First-principles data

CaCr2O4 (space group Pmmn) (at 600 K) was studied in r2SCAN+U, where its median free path (heat carriers) equals 25 nm, its median speed (heat carriers) equals 4.5 km/s and its median lifetime (heat carriers) equals 4.8 ps.
Within r2SCAN+U, ZnNiFe4O8 (space group R3m) (at 600 K) is found to have a median free path (heat carriers) of 12 nm, a median speed (heat carriers) of 3.5 km/s and a median lifetime (heat carriers) of 2.7 ps.
Within r2SCAN+U, CuZnCoF6 (space group C2/c) (at 300 K) is found to have a median free path (heat carriers) of 13 nm, a median speed (heat carriers) of 2.4 km/s and a median lifetime (heat carriers) of 4.8 ps.
Within r2SCAN, BaSrSn (space group Pnma) (at 300 K) is found to have a median free path (heat carriers) of 15 nm, a median speed (heat carriers) of 1.5 km/s and a median lifetime (heat carriers) of 9.8 ps.